Compound  System  Functional  Remark  Result
atomic Si adsorbed on Mo(111)  -  r2SCAN+rVV10//rev-vdW-DF2  the same calculation in rev-vdW-DF2 missed its lab check  formation energy ΔEf with respect to gaseous SiH4 and H2 -2.07 eV
CCHCHC/IrAl(110) with mixed Al/Ir termination  -  r2SCAN+rVV10//rev-vdW-DF2  the same calculation in rev-vdW-DF2 missed its lab check  formation energy ΔEf with respect to gaseous CH4 and H2 5.66 eV
atomic O adsorbed on Ni/Si-terminated NiSi(010) (axes b < a < c)  -  r2SCAN+rVV10//rev-vdW-DF2  the same calculation in rev-vdW-DF2 missed its lab check  formation energy ΔEf with respect to gaseous H2O and H2 -1.33 eV
N on O's site in amorphous InGaZnO4 of low density (4.75 g/cm³)  at an O site originally bonded to Ga at 1.83 Å, In at 2.10 Å, In at 2.21 Å, Fermi level at the conduction band minimum, against ½N2 and ½O2  DFT-r2SCAN  a learned potential made the glass; not checked against measurements, and a related check on crystals missed; one site in one model  ΔEf (charge +1) 5.97 eV; ΔEf (charge -1) 4.28 eV
flake-C13 adsorbed on Ru(0001)  flake-C13: three fused rings of six bare carbon atoms, around one that they share  rev-vdW-DF2  this method missed its lab check  formation energy ΔEf with respect to gaseous CH4 and H2 19.70 eV
hydrogen interstitial (H_i) in amorphous Ga-Zn oxide with Ga:Zn = 1:2  mean over 3 sites with 2 Zn around the hydroxyl's O, Fermi level at the conduction band minimum, against ½H2  DFT-HSE06  a learned potential made the glass; not checked against measurements  ΔEf (charge +1) -0.69 eV
adsorbed N(CH3)2 on the silicon-terminated (210) surface of HfSi (indexed with b < c < a)  -  r2SCAN+rVV10//rev-vdW-DF2  the same calculation in rev-vdW-DF2 missed its lab check  E_f [CH4(g)/NH3(g)/H2(g) reference] 1.24 eV
interstitial F in amorphous In-Ga-Zn oxide (In:Ga:Zn = 1:3:6)  at a site where it rests at charge -1 as a fluoride ion, with F bonded to Zn at 1.97 Å, Zn at 2.23 Å, In at 2.27 Å, Fermi level at the conduction band minimum, against ½F2  DFT-HSE06  a learned potential made the glass; not checked against measurements; one site in one model  ΔEf (charge -1) -3.05 eV
CH3NC(CH3)O adsorbed on Ir(111)  -  RPBE//rev-vdW-DF2  the same calculation in rev-vdW-DF2 missed its lab check  ΔE_form (ref. CH4(g), NH3(g), H2O(g), H2(g)) 3.62 eV
chain-C6 adsorbed on Si-terminated NbSi2(10-12)  chain-C6: a chain of bare carbon atoms  optB88-vdW//rev-vdW-DF2  the same calculation in rev-vdW-DF2 missed its lab check  formation energy ΔEf with respect to gaseous CH4 and H2 8.75 eV
an O vacancy near the interface of SiO2 on 4H-SiC(1-100)  3.2 Å into the amorphous SiO2 from interface 2, at a site bonded to 2 Si, Fermi level at the VBM of 4H-SiC, against O2 molecules  DFT-HSE06  one site in one model; not converged with the cell's size; not checked against measurements  ΔEf, charge state +2 5.98 eV
O vacancy near the interfaces of HfO2 over SiO2 on Si(110)  3.5 Å into the amorphous HfO2 from interface 2, the first interface of SiO2 with HfO2, at a site bonded to 3 Hf, Fermi level at the VBM of Si, against O2 molecules  DFT-HSE06  one site in one model; the defect moves or rebonds away from this site; not checked against measurements  ΔEf, charge state +1 4.50 eV